{"formula": "BeCN2", "sg": "I-4m2, #119", "case": "(100) surface plane, film 8.9 angstroms in thickness", "xc": "r²SCAN+rVV10", "IP [eV]": 6.28}
{"formula": "Mg3Cd4S6Se", "sg": "Cm, #8", "case": "Au_Cd (site 1 of 4), substitution level 1/8", "xc": "mBEEF", "computed largest spacing between adjacent energy levels near the Fermi level [eV]": 1.742, "computed E_gap (HOMO-LUMO) [eV]": 0.179}
{"formula": "Zr2ZnSi", "sg": "C2, #5", "case": "Hf_Zr (next to 3 Si and 4 Zn), substitution level 1/14", "xc": "DFT-PBEsol", "average DOS within approximately ±0.4 eV of the Fermi level [states/eV per atom]": 0.657}
{"formula": "Zr3TaSi2", "sg": "Fmm2, #42", "case": "(110) surface plane, film 11.3 angstroms in thickness", "xc": "DFT-HSE06", "average DOS within approximately ±0.2 eV of the Fermi level [states/eV per atom]": 0.526}